compound; space group; system; theory; result
Ni₃CdInS₂; R3̄m; compare: mixture; RPBE against the same mixture; E_RPBE(compound) − E_RPBE(competing-phase mixture) 23 meV per atom
Cu₂CoRhO₄; C2/m; -; HSE; calculated smallest direct band-gap energy Eg,dir 2.42 eV